Computed values

r2SCAN run on Li2ClI in I-42d, -1.5% biaxial strain in the (001) plane (remark: without LO-TO splitting) finished: highest-frequency Γ mode without LO–TO splitting = 389 1/cm
HSE06 run on BaAgIn2 in R3m (remark: without LO-TO splitting) finished: highest-frequency Γ mode without LO–TO splitting = 145 1/cm